Simulation summary

formula & symmetry & case & theory & result & observed \\
\hline
Zr4TaC4 & I4/m, no. 87 & - & r2SCAN & formation enthalpy -0.9 eV atom⁻¹ & - \\
Mg15PdS16 & I4/mmm, no. 139 & ISPIN = 1 & r2SCANh & mean atomic volume 18 A^3/atom & - \\
AgZn2F5 & Cmcm, no. 63 & - & HSE06 & theoretical band gap E_g 3.4 eV & - \\
LiScO2 & I41/amd & - & NEVPT2 & Cr³⁺ ⁴T2 band energy 2.011 eV; Cr³⁺ ⁴T1(F) band energy 3.03 eV & - \\
orthorhombic SrGe2 & - & - & r2SCAN+rVV10 & magnetic moment 0.0 μB per atom & - \\
Ca2SF2 & P-3m1, no. 164 & - & r2SCAN & formation enthalpy -3.5 eV atom⁻¹ & - \\
Ca2NiTeO6 & P21/c, no. 14 & neutral O vacancy (V(O)), O-rich regime & r2SCAN & energy of formation 3.5 eV & - \\
NaGaSi2O6 clinopyroxene & - & - & HSE06 & theoretical smallest direct gap 6.50 eV; ρ_calc 3.86 g cm⁻³; formation energy with respect to competing phases 11 meV atom⁻¹ & - \\
Gd2MoO6 & C2/c & neutral O vacancy & r2SCAN+U & vacancy-induced change in total magnetic moment 0.00 μB & - \\
BaPt2In2 & I4/mmm & - & r2SCAN+rVV10 & equilibrium crystal shape (ECS) elongation 1.03; equilibrium crystal shape (ECS) flatness 1; percentage of total facet area from the dominant form in the equilibrium morphology 42 %; surface energy weighted by Wulff facet area fractions 0.98 J m-2; formation energy at a particle size of 5 nm -0.588 eV atom⁻¹; Wulff shape sphericity Ψ 0.96 & - \\
LaRuIn5 & P4/mmm, no. 123 & neutral La vacancy (V(La)) & r2SCAN & vacancy-induced change in total magnetic moment 0.00 μB & - \\
Ti2N2F & I4/mmm, no. 139 & (110) slab & r2SCAN & γ_surf 1.1 J m-2 & - \\
SnHPO4 & P21/c, no. 14 & - & r2SCAN+rVV10 & ρ_calc 4.06 g cm⁻³; formation energy with respect to competing phases -22 meV atom⁻¹; cohesive energy E_c 4.87 eV atom⁻¹ & density = 4 g/cm³ \\
Zr2Fe3Ir & R-3m, no. 166 & transition: Curie & r2SCAN & ΔE (magnetically ordered → spin-disordered) 166 meV per spin; fraction of the local moment magnitude retained in the spin-disordered state 97 %; P(spin-disordered) − P(spin-ordered) -1.2 GPa & - \\
ZnBe3Te4 & I-42m, no. 121 & - & r2SCAN & formation enthalpy -0.5 eV atom⁻¹ & - \\
InAlP2 & P-4m2, no. 115 & Zn-for-Al substitution (Zn(Al)) & the study of a defect (r2SCAN, against HSE06's band edges) & defect formation enthalpy at mid-gap E_F under the growth conditions most favourable to the defect -0.01 eV & - \\